First-principles data

With r2SCAN+rVV10, we obtain for amorphous Hf58La23Ta19 oxide (remark: a learned potential made the glass; this method failed its lab check; its conductivities tend to be low) an Allen-Feldman thermal conductivity at 300 K of 0.769 W m⁻¹ K⁻¹ and a coefficient of thermal diffusivity at 300 K of 0.321 mm²/s.
Calculations on amorphous Ge10Te60Se30 with r2SCAN+rVV10 (remark: a learned potential made the glass; this method failed its lab check; its conductivities tend to be low) yield an Allen-Feldman thermal conductivity at 300 K of 0.131 W m⁻¹ K⁻¹ and a coefficient of thermal diffusivity at 300 K of 0.113 mm²/s.